Computed values

hexagonal Sc5Si3 [P63/mcm, No. 193], indium-on-silicon substitution (InSi), substitution level 1/12 / rMS-RPBEl (remark: doubtful: it includes the strain energy of another functional's geometry) / substitution energy 1.17 eV
orthorhombic Ag2CaSe4Si [I222, No. 23] / SevenNet-0 (machine-learned potential) / bulk modulus 32 GPa
orthorhombic HKS [Pmc21, No. 26] / GGA-PBEsol (remark: doubtful) / b lattice parameter 4.669 angstrom / lattice parameter c 9.330 angstrom
Y3FeAg, (010) film, about 8 Å thick (on the ordered crystal's own axes), with Cu for the outermost Ag / GGA-PBEsol / mean nearest-neighbour (NN) spacing 2.583 angstrom / distance between the outermost atomic planes 5.836 angstrom / distance from a substituent to the closest unsubstituted atom of the slab 2.809 angstrom